LDA run on NbTi2AlB [P4/mmm, no. 123], at the lattice parameters of HfTi2AlB finished: electronic density of states near the Fermi level (within about 0.2 eV) = 0.682 states/eV per atom
r2SCAN50+SOC run on antiperovskite Sr3SnO [Pm-3m] finished: computed E_gap = 1.84 eV